Relaxed structures from a DFT study of CH3CH(CH3)NCCH3 adsorbed on Al/Cu-terminated η2-CuAl(001) (axes b < c < a)

They can include metastable forms and reference structures, such as a clean host or a free molecule. Learned potentials proposed many of the starting structures, and made any amorphous part.

A slab (Al60C5Cu55H10N), relaxed in rev-vdW-DF2 with the first 80 atoms held:
131
Lattice="11.861 0 0 -5.7262 10.3872 0 0 0 30" pbc="T T F"
Al 3.222 1.439 6
Cu 5.719 1.651 6.026
Al -0.295 3.516 6
Cu 2.202 3.728 6.026
Al 8.048 5.594 6
Cu -1.315 5.806 6.026
Al 4.531 7.671 6
Cu 7.028 7.883 6.026
Al 1.013 9.749 6
Cu 3.511 9.961 6.026
Al 8.217 1.863 6.053
Al 4.699 3.94 6.053
Al 1.182 6.018 6.053
Al -2.335 8.095 6.053
Al 6.008 10.173 6.053
Cu 1.074 1.818 7.314
Cu 9.417 3.895 7.314
Cu 5.9 5.973 7.314
Cu 2.382 8.05 7.314
Cu -1.135 10.128 7.314
Cu 10.333 1.429 7.399
Cu 6.815 3.507 7.399
Cu 3.298 5.584 7.399
Cu -0.219 7.662 7.399
Cu -3.737 9.739 7.399
Al 5.745 1.694 8.638
Al 2.228 3.772 8.638
Al -1.29 5.849 8.638
Al 7.054 7.926 8.638
Al 3.536 10.004 8.638
Al 2.954 0.985 8.86
Al -0.563 3.063 8.86
Al 7.78 5.14 8.86
Al 4.263 7.217 8.86
Al 0.745 9.295 8.86
Al 0.163 0.276 9.083
Al 8.507 2.353 9.083
Al 4.989 4.431 9.083
Al 1.472 6.508 9.083
Al -2.046 8.586 9.083
Cu 7.436 0.541 10.321
Cu 3.919 2.618 10.321
Cu 0.401 4.696 10.321
Cu -3.116 6.773 10.321
Cu 5.227 8.851 10.321
Cu 4.834 0.152 10.406
Cu 1.317 2.229 10.406
Cu -2.201 4.307 10.406
Cu 6.143 6.384 10.406
Cu 2.625 8.462 10.406
Al 9.552 0.107 11.668
Cu 0.189 0.319 11.694
Al 2.686 0.531 11.72
Al 6.035 2.185 11.668
Cu 8.532 2.397 11.694
Al -0.832 2.608 11.72
Al 2.517 4.262 11.668
Cu 5.015 4.474 11.694
Al 7.512 4.686 11.72
Al -1 6.34 11.668
Cu 1.497 6.551 11.694
Al 3.995 6.763 11.72
Al -4.518 8.417 11.668
Cu -2.02 8.629 11.694
Al 0.477 8.841 11.72
Cu 7.404 0.486 12.982
Cu 3.886 2.564 12.982
Cu 0.369 4.641 12.982
Cu -3.148 6.718 12.982
Cu 5.195 8.796 12.982
Cu 4.802 0.097 13.067
Cu 1.284 2.175 13.067
Cu -2.233 4.252 13.067
Cu 6.111 6.33 13.067
Cu 2.593 8.407 13.067
Al 0.214 0.362 14.305
Al 8.557 2.44 14.305
Al 5.04 4.517 14.305
Al 1.523 6.595 14.305
Al -1.995 8.672 14.305
Al 5.789 1.764 14.523
Al 2.27 3.838 14.536
Al -1.225 5.921 14.515
Al 3.576 10.07 14.529
Al 7.052 7.972 14.568
Al 2.987 1.04 14.736
Al 7.828 5.151 14.728
Al -0.535 3.111 14.758
Al 4.257 7.28 14.752
Al 0.765 9.336 14.763
Cu -2.888 7.175 16.034
Cu -3.786 9.601 16.004
Cu 10.241 1.289 16.068
Cu 6.721 3.369 16.07
Cu 3.232 5.447 16.079
Cu -0.358 7.541 16.126
Cu 7.669 0.96 16.181
Cu 4.181 3.058 16.185
Cu 0.661 5.135 16.18
Cu 5.505 9.287 16.203
Al 0.584 0.968 17.109
Al 8.915 3.069 17.113
Al 5.455 5.208 17.131
Al 1.898 7.226 17.099
Cu 3.022 1.119 17.232
Al 5.436 1.196 17.228
Cu 7.878 5.302 17.225
Cu -0.478 3.215 17.258
Al 1.998 3.371 17.301
Al -1.537 5.478 17.274
Cu 4.395 7.391 17.263
Cu 0.774 9.414 17.281
Al 3.291 9.609 17.304
Al 6.97 7.685 17.512
Al -1.833 9.112 17.525
C -3.897 8.085 19.246
N -2.678 8.573 19.27
H -0.206 7.518 19.822
H -0.368 10.071 19.956
H 6.278 7.23 20.279
H 3.858 0.444 20.548
H -1.49 6.504 20.531
C 7.259 7.664 20.515
C -1.915 8.649 20.549
C -0.955 7.461 20.628
C -1.184 9.981 20.69
H 7.831 6.918 21.09
H 7.089 8.533 21.176
H -2.633 8.576 21.379
H -0.423 7.466 21.591
H -0.742 10.05 21.695

A slab (Al60C5Cu55H10N), relaxed in rev-vdW-DF2 with the first 80 atoms held:
131
Lattice="11.861 0 0 -5.7262 10.3872 0 0 0 30" pbc="T T F"
Al 3.222 1.439 6
Cu 5.719 1.651 6.026
Al -0.295 3.516 6
Cu 2.202 3.728 6.026
Al 8.048 5.594 6
Cu -1.315 5.806 6.026
Al 4.531 7.671 6
Cu 7.028 7.883 6.026
Al 1.013 9.749 6
Cu 3.511 9.961 6.026
Al 8.217 1.863 6.053
Al 4.699 3.94 6.053
Al 1.182 6.018 6.053
Al -2.335 8.095 6.053
Al 6.008 10.173 6.053
Cu 1.074 1.818 7.314
Cu 9.417 3.895 7.314
Cu 5.9 5.973 7.314
Cu 2.382 8.05 7.314
Cu -1.135 10.128 7.314
Cu 10.333 1.429 7.399
Cu 6.815 3.507 7.399
Cu 3.298 5.584 7.399
Cu -0.219 7.662 7.399
Cu -3.737 9.739 7.399
Al 5.745 1.694 8.638
Al 2.228 3.772 8.638
Al -1.29 5.849 8.638
Al 7.054 7.926 8.638
Al 3.536 10.004 8.638
Al 2.954 0.985 8.86
Al -0.563 3.063 8.86
Al 7.78 5.14 8.86
Al 4.263 7.217 8.86
Al 0.745 9.295 8.86
Al 0.163 0.276 9.083
Al 8.507 2.353 9.083
Al 4.989 4.431 9.083
Al 1.472 6.508 9.083
Al -2.046 8.586 9.083
Cu 7.436 0.541 10.321
Cu 3.919 2.618 10.321
Cu 0.401 4.696 10.321
Cu -3.116 6.773 10.321
Cu 5.227 8.851 10.321
Cu 4.834 0.152 10.406
Cu 1.317 2.229 10.406
Cu -2.201 4.307 10.406
Cu 6.143 6.384 10.406
Cu 2.625 8.462 10.406
Al 9.552 0.107 11.668
Cu 0.189 0.319 11.694
Al 2.686 0.531 11.72
Al 6.035 2.185 11.668
Cu 8.532 2.397 11.694
Al -0.832 2.608 11.72
Al 2.517 4.262 11.668
Cu 5.015 4.474 11.694
Al 7.512 4.686 11.72
Al -1 6.34 11.668
Cu 1.497 6.551 11.694
Al 3.995 6.763 11.72
Al -4.518 8.417 11.668
Cu -2.02 8.629 11.694
Al 0.477 8.841 11.72
Cu 7.404 0.486 12.982
Cu 3.886 2.564 12.982
Cu 0.369 4.641 12.982
Cu -3.148 6.718 12.982
Cu 5.195 8.796 12.982
Cu 4.802 0.097 13.067
Cu 1.284 2.175 13.067
Cu -2.233 4.252 13.067
Cu 6.111 6.33 13.067
Cu 2.593 8.407 13.067
Al 0.214 0.362 14.305
Al 8.557 2.44 14.305
Al 5.04 4.517 14.305
Al 1.523 6.595 14.305
Al -1.995 8.672 14.305
Al 5.783 1.763 14.529
Al 2.266 3.838 14.531
Al 7.084 8.016 14.519
Al 3.573 10.074 14.536
Al -1.249 5.87 14.566
Al 7.767 5.187 14.728
Al 0.777 9.351 14.733
Al 2.981 1.021 14.759
Al -0.507 3.088 14.751
Al 4.29 7.267 14.758
Cu -2.875 7.167 16.037
Cu -0.315 7.552 15.999
Cu 10.243 1.305 16.078
Cu 6.74 3.359 16.072
Cu 3.22 5.437 16.069
Cu -3.777 9.563 16.121
Cu 7.692 0.985 16.186
Cu 4.174 3.028 16.182
Cu 0.648 5.15 16.202
Cu 5.487 9.291 16.179
Al 0.585 0.996 17.096
Al 8.961 3.135 17.133
Al 5.42 5.141 17.11
Al 1.874 7.211 17.109
Al 5.46 1.191 17.245
Cu 7.875 5.306 17.225
Cu 0.827 9.421 17.226
Cu 3.047 1.072 17.272
Cu -0.476 3.261 17.261
Al 1.999 3.369 17.304
Cu 4.356 7.368 17.259
Al 6.854 7.54 17.288
Al 3.296 9.611 17.299
Al -1.466 5.656 17.509
Al -1.694 9.02 17.515
C -1.502 6.726 19.245
N -1.713 8.021 19.267
H 2.858 0.137 19.775
H -3.971 9.191 20.201
H -0.314 10.225 20.165
H -1.091 4.889 20.291
C -1.37 5.927 20.52
C -3.047 9.71 20.498
C -1.865 8.747 20.559
C -0.558 9.459 20.916
H 0.284 8.752 20.957
H -2.324 5.898 21.075
H -0.607 6.347 21.197
H -2.082 8.005 21.342
H -3.207 10.166 21.487
H -0.652 9.95 21.895

A slab (Al60C5Cu55H10N), relaxed in rev-vdW-DF2 with the first 80 atoms held:
131
Lattice="11.861 0 0 -5.7262 10.3872 0 0 0 30" pbc="T T F"
Al 3.222 1.439 6
Cu 5.719 1.651 6.026
Al -0.295 3.516 6
Cu 2.202 3.728 6.026
Al 8.048 5.594 6
Cu -1.315 5.806 6.026
Al 4.531 7.671 6
Cu 7.028 7.883 6.026
Al 1.013 9.749 6
Cu 3.511 9.961 6.026
Al 8.217 1.863 6.053
Al 4.699 3.94 6.053
Al 1.182 6.018 6.053
Al -2.335 8.095 6.053
Al 6.008 10.173 6.053
Cu 1.074 1.818 7.314
Cu 9.417 3.895 7.314
Cu 5.9 5.973 7.314
Cu 2.382 8.05 7.314
Cu -1.135 10.128 7.314
Cu 10.333 1.429 7.399
Cu 6.815 3.507 7.399
Cu 3.298 5.584 7.399
Cu -0.219 7.662 7.399
Cu -3.737 9.739 7.399
Al 5.745 1.694 8.638
Al 2.228 3.772 8.638
Al -1.29 5.849 8.638
Al 7.054 7.926 8.638
Al 3.536 10.004 8.638
Al 2.954 0.985 8.86
Al -0.563 3.063 8.86
Al 7.78 5.14 8.86
Al 4.263 7.217 8.86
Al 0.745 9.295 8.86
Al 0.163 0.276 9.083
Al 8.507 2.353 9.083
Al 4.989 4.431 9.083
Al 1.472 6.508 9.083
Al -2.046 8.586 9.083
Cu 7.436 0.541 10.321
Cu 3.919 2.618 10.321
Cu 0.401 4.696 10.321
Cu -3.116 6.773 10.321
Cu 5.227 8.851 10.321
Cu 4.834 0.152 10.406
Cu 1.317 2.229 10.406
Cu -2.201 4.307 10.406
Cu 6.143 6.384 10.406
Cu 2.625 8.462 10.406
Al 9.552 0.107 11.668
Cu 0.189 0.319 11.694
Al 2.686 0.531 11.72
Al 6.035 2.185 11.668
Cu 8.532 2.397 11.694
Al -0.832 2.608 11.72
Al 2.517 4.262 11.668
Cu 5.015 4.474 11.694
Al 7.512 4.686 11.72
Al -1 6.34 11.668
Cu 1.497 6.551 11.694
Al 3.995 6.763 11.72
Al -4.518 8.417 11.668
Cu -2.02 8.629 11.694
Al 0.477 8.841 11.72
Cu 7.404 0.486 12.982
Cu 3.886 2.564 12.982
Cu 0.369 4.641 12.982
Cu -3.148 6.718 12.982
Cu 5.195 8.796 12.982
Cu 4.802 0.097 13.067
Cu 1.284 2.175 13.067
Cu -2.233 4.252 13.067
Cu 6.111 6.33 13.067
Cu 2.593 8.407 13.067
Al 0.214 0.362 14.305
Al 8.557 2.44 14.305
Al 5.04 4.517 14.305
Al 1.523 6.595 14.305
Al -1.995 8.672 14.305
Al 5.782 1.764 14.536
Al 2.268 3.844 14.523
Al -1.251 5.916 14.529
Al 3.568 10.096 14.514
Al 7.094 7.947 14.568
Al 2.986 1.041 14.737
Al 4.249 7.265 14.728
Al -0.537 3.1 14.763
Al 7.838 5.165 14.752
Al 0.774 9.343 14.758
Cu 5.468 9.244 16.033
Cu -3.835 9.629 16.005
Cu 10.293 1.25 16.125
Cu 6.726 3.383 16.079
Cu 3.222 5.435 16.07
Cu -0.298 7.514 16.069
Cu 7.694 0.981 16.18
Cu 4.176 3.061 16.185
Cu 0.655 5.102 16.181
Cu -2.869 7.227 16.203
Al 8.928 3.074 17.099
Al 5.444 5.215 17.131
Al 1.9 7.212 17.113
Al -1.644 9.288 17.109
Cu 3.037 1.109 17.233
Al 1.941 3.261 17.229
Cu 4.357 7.382 17.225
Al 5.504 1.3 17.301
Cu -0.474 3.146 17.279
Cu 7.868 5.341 17.263
Al -1.518 5.445 17.304
Cu 0.836 9.443 17.258
Al 3.329 9.608 17.272
Al 0.52 0.717 17.524
Al 6.883 7.737 17.512
C 6.744 8.802 19.246
N -5.282 10.105 19.269
H 10.166 1.35 19.807
H 0.606 2.465 19.947
H 6.805 6.913 20.28
C 0.126 0.42 20.545
C 6.706 7.982 20.515
H 4.185 10.119 20.513
C 10.479 0.669 20.615
H 2 1.538 20.558
C 0.922 1.714 20.688
H 5.77 8.12 21.081
H -4.32 8.256 21.184
H -5.313 10.149 21.377
H 10.215 1.134 21.576
H 0.754 2.137 21.69

A slab (Al60C5Cu55H10N), relaxed in rev-vdW-DF2 with the first 80 atoms held:
131
Lattice="11.861 0 0 -5.7262 10.3872 0 0 0 30" pbc="T T F"
Al 3.222 1.439 6
Cu 5.719 1.651 6.026
Al -0.295 3.516 6
Cu 2.202 3.728 6.026
Al 8.048 5.594 6
Cu -1.315 5.806 6.026
Al 4.531 7.671 6
Cu 7.028 7.883 6.026
Al 1.013 9.749 6
Cu 3.511 9.961 6.026
Al 8.217 1.863 6.053
Al 4.699 3.94 6.053
Al 1.182 6.018 6.053
Al -2.335 8.095 6.053
Al 6.008 10.173 6.053
Cu 1.074 1.818 7.314
Cu 9.417 3.895 7.314
Cu 5.9 5.973 7.314
Cu 2.382 8.05 7.314
Cu -1.135 10.128 7.314
Cu 10.333 1.429 7.399
Cu 6.815 3.507 7.399
Cu 3.298 5.584 7.399
Cu -0.219 7.662 7.399
Cu -3.737 9.739 7.399
Al 5.745 1.694 8.638
Al 2.228 3.772 8.638
Al -1.29 5.849 8.638
Al 7.054 7.926 8.638
Al 3.536 10.004 8.638
Al 2.954 0.985 8.86
Al -0.563 3.063 8.86
Al 7.78 5.14 8.86
Al 4.263 7.217 8.86
Al 0.745 9.295 8.86
Al 0.163 0.276 9.083
Al 8.507 2.353 9.083
Al 4.989 4.431 9.083
Al 1.472 6.508 9.083
Al -2.046 8.586 9.083
Cu 7.436 0.541 10.321
Cu 3.919 2.618 10.321
Cu 0.401 4.696 10.321
Cu -3.116 6.773 10.321
Cu 5.227 8.851 10.321
Cu 4.834 0.152 10.406
Cu 1.317 2.229 10.406
Cu -2.201 4.307 10.406
Cu 6.143 6.384 10.406
Cu 2.625 8.462 10.406
Al 9.552 0.107 11.668
Cu 0.189 0.319 11.694
Al 2.686 0.531 11.72
Al 6.035 2.185 11.668
Cu 8.532 2.397 11.694
Al -0.832 2.608 11.72
Al 2.517 4.262 11.668
Cu 5.015 4.474 11.694
Al 7.512 4.686 11.72
Al -1 6.34 11.668
Cu 1.497 6.551 11.694
Al 3.995 6.763 11.72
Al -4.518 8.417 11.668
Cu -2.02 8.629 11.694
Al 0.477 8.841 11.72
Cu 7.404 0.486 12.982
Cu 3.886 2.564 12.982
Cu 0.369 4.641 12.982
Cu -3.148 6.718 12.982
Cu 5.195 8.796 12.982
Cu 4.802 0.097 13.067
Cu 1.284 2.175 13.067
Cu -2.233 4.252 13.067
Cu 6.111 6.33 13.067
Cu 2.593 8.407 13.067
Al 0.214 0.362 14.305
Al 8.557 2.44 14.305
Al 5.04 4.517 14.305
Al 1.523 6.595 14.305
Al -1.995 8.672 14.305
Al 5.811 1.766 14.514
Al -1.25 5.915 14.529
Al 7.097 7.996 14.523
Al 3.579 10.07 14.536
Al 2.226 3.817 14.568
Al 3.002 0.996 14.728
Al 4.296 7.272 14.738
Al -0.569 3.125 14.753
Al 7.8 5.181 14.762
Al 0.774 9.343 14.758
Cu 4.147 3.018 16.032
Cu 3.25 5.444 16.005
Cu 10.267 1.291 16.079
Cu 6.678 3.385 16.125
Cu -0.311 7.52 16.069
Cu -3.831 9.6 16.07
Cu 7.697 0.979 16.18
Cu 0.679 5.132 16.203
Cu -2.883 7.191 16.181
Cu 5.49 9.289 16.185
Al 0.63 1.053 17.131
Al 8.934 3.07 17.1
Al 1.893 7.199 17.109
Al -1.637 9.3 17.114
Cu 3.053 1.146 17.224
Cu 4.332 7.349 17.234
Al 6.745 7.429 17.23
Al 5.498 1.32 17.27
Cu -0.43 3.236 17.263
Cu 7.81 5.258 17.279
Al -1.534 5.454 17.304
Cu 0.831 9.445 17.258
Al 3.307 9.602 17.301
Al 2.144 3.53 17.512
Al 5.203 4.955 17.525
C 3.147 3.914 19.245
N 4.368 4.4 19.268
H 6.791 3.237 19.816
H 6.747 5.792 19.936
H 1.469 3.042 20.278
H 5.464 2.283 20.53
C 2.451 3.477 20.513
C 5.138 4.447 20.544
H 5.291 6.624 20.539
C 6.043 3.215 20.624
C 5.933 5.741 20.677
H 3.028 2.728 21.079
H 2.281 4.339 21.182
H 4.42 4.412 21.376
H 6.577 3.197 21.586
H 6.387 5.79 21.678

A slab (Al60C5Cu55H10N), relaxed in rev-vdW-DF2 with the first 80 atoms held:
131
Lattice="11.861 0 0 -5.7262 10.3872 0 0 0 30" pbc="T T F"
Al 3.222 1.439 6
Cu 5.719 1.651 6.026
Al -0.295 3.516 6
Cu 2.202 3.728 6.026
Al 8.048 5.594 6
Cu -1.315 5.806 6.026
Al 4.531 7.671 6
Cu 7.028 7.883 6.026
Al 1.013 9.749 6
Cu 3.511 9.961 6.026
Al 8.217 1.863 6.053
Al 4.699 3.94 6.053
Al 1.182 6.018 6.053
Al -2.335 8.095 6.053
Al 6.008 10.173 6.053
Cu 1.074 1.818 7.314
Cu 9.417 3.895 7.314
Cu 5.9 5.973 7.314
Cu 2.382 8.05 7.314
Cu -1.135 10.128 7.314
Cu 10.333 1.429 7.399
Cu 6.815 3.507 7.399
Cu 3.298 5.584 7.399
Cu -0.219 7.662 7.399
Cu -3.737 9.739 7.399
Al 5.745 1.694 8.638
Al 2.228 3.772 8.638
Al -1.29 5.849 8.638
Al 7.054 7.926 8.638
Al 3.536 10.004 8.638
Al 2.954 0.985 8.86
Al -0.563 3.063 8.86
Al 7.78 5.14 8.86
Al 4.263 7.217 8.86
Al 0.745 9.295 8.86
Al 0.163 0.276 9.083
Al 8.507 2.353 9.083
Al 4.989 4.431 9.083
Al 1.472 6.508 9.083
Al -2.046 8.586 9.083
Cu 7.436 0.541 10.321
Cu 3.919 2.618 10.321
Cu 0.401 4.696 10.321
Cu -3.116 6.773 10.321
Cu 5.227 8.851 10.321
Cu 4.834 0.152 10.406
Cu 1.317 2.229 10.406
Cu -2.201 4.307 10.406
Cu 6.143 6.384 10.406
Cu 2.625 8.462 10.406
Al 9.552 0.107 11.668
Cu 0.189 0.319 11.694
Al 2.686 0.531 11.72
Al 6.035 2.185 11.668
Cu 8.532 2.397 11.694
Al -0.832 2.608 11.72
Al 2.517 4.262 11.668
Cu 5.015 4.474 11.694
Al 7.512 4.686 11.72
Al -1 6.34 11.668
Cu 1.497 6.551 11.694
Al 3.995 6.763 11.72
Al -4.518 8.417 11.668
Cu -2.02 8.629 11.694
Al 0.477 8.841 11.72
Cu 7.404 0.486 12.982
Cu 3.886 2.564 12.982
Cu 0.369 4.641 12.982
Cu -3.148 6.718 12.982
Cu 5.195 8.796 12.982
Cu 4.802 0.097 13.067
Cu 1.284 2.175 13.067
Cu -2.233 4.252 13.067
Cu 6.111 6.33 13.067
Cu 2.593 8.407 13.067
Al 0.214 0.362 14.305
Al 8.557 2.44 14.305
Al 5.04 4.517 14.305
Al 1.523 6.595 14.305
Al -1.995 8.672 14.305
Al 2.261 3.871 14.495
Al -1.259 5.919 14.528
Al 7.095 7.995 14.538
Al 3.58 10.075 14.522
Al 5.792 1.734 14.55
Al 0.798 9.326 14.739
Al 2.965 1.069 14.838
Al -0.518 3.115 14.762
Al 7.808 5.19 14.764
Al 4.296 7.266 14.761
Cu 10.248 1.298 16.057
Cu 4.174 3.019 16.094
Cu 6.717 3.364 16.09
Cu 3.205 5.445 16.084
Cu -0.308 7.524 16.06
Cu -3.825 9.613 16.078
Cu 7.695 1.001 16.187
Cu 0.646 5.141 16.165
Cu -2.861 7.23 16.196
Cu 5.471 9.286 16.173
Al 0.563 0.991 17.12
Al 8.937 3.089 17.101
Al 5.397 5.148 17.11
Al 1.881 7.249 17.113
Al -1.593 9.364 17.076
Cu 0.821 9.484 17.233
Cu -0.467 3.225 17.273
Al 2.002 3.396 17.251
Cu 7.864 5.307 17.268
Al -1.522 5.474 17.309
Cu 4.341 7.38 17.273
Al 6.814 7.548 17.317
Al 3.29 9.631 17.301
Cu 3.019 1.147 17.428
Al 5.587 1.396 17.489
C 3.737 1.468 19.246
N 5.018 1.742 19.316
H 7.723 1.978 19.705
H 6.311 4.099 19.867
H 1.818 1.334 20.22
H 7.134 0.46 20.423
C 2.877 1.442 20.481
C 7.142 1.553 20.541
C 5.728 2.122 20.556
C 5.735 3.647 20.691
H 4.716 4.061 20.664
H 3.16 0.577 21.108
H 2.995 2.347 21.1
H 5.184 1.687 21.412
H 7.663 1.806 21.476
H 6.207 3.946 21.639
